Crystal	Space group	Functional	ΔHf [eV/atom]	experiment
Bi₂Nb₃S₆	P6₃/mcm, No. 193	DFT (r2SCAN)	-1.1	-
BiAsO₃	P2₁2₁2₁, No. 19	DFT (r2SCAN)	-1.3	-
Ba4LaO5	I4	DFT (r2SCAN)	-2.8	-
GdRhO3	Pnma	BEEF-vdW	-2.1	-
Ni₂Zn₃	I4/mmm, No. 139	DFT (r2SCAN)	-0.2	-
Ba2ZnNiO5	Amm2	DFT (r2SCAN)	-2.0	-
InSn₃	P-4m2, No. 115	r2SCAN+rVV10	0.1	-
Cs₁₁Be₃Ge₄F₁₃	R3, No. 146	DFT (r2SCAN)	-2.5	-
ordered In₁.₅Al₀.₅F₃	Immm, No. 71	HSEsol	-2.5	-
Ba₃TeO₆	R-3, No. 148	r2SCAN+rVV10	-2.5	-
RbSnBr2Cl	Pnma	hybrid DFT (HSE06)	-1.3	-
Sr₅Rh₁₆O₃₂	P2/m, No. 10	DFT (r2SCAN)	-1.4	-
HfAl₄C₄	P-6m2, No. 187	DFT (r2SCAN)	-0.3	-
ordered Mg₀.₅Cd₀.₅HfN₂	P2/c, No. 13	DFT (r2SCAN)	-1.3	-
Ca11Si4O19	Cm	DFT (r2SCAN)	-3.2	-
Mg₂V₂O₇	P-3, No. 147	r2SCAN+rVV10	-2.7	Mg2V2O7 (phase not stated): formation enthalpy = -2834.5 kJ/mol (298 K)